Calculated properties

According to rev-vdW-DF2, NiCl adsorbed at 11.5 H nm⁻² precoverage on the Ni-terminated δ-Ni2Si(100) surface (axes b<a<c) (1.05 nm² cell) has a smallest bond length between Ni of the adsorbate and Si of the surface of 2.27 Å, a shortest Ni_ads–Ni_surf distance of 2.52 Å, a smallest bond length between Cl of the adsorbate and Ni of the surface of 2.45 Å and a r(Ni–Cl) within the adsorbate of 2.32 Å.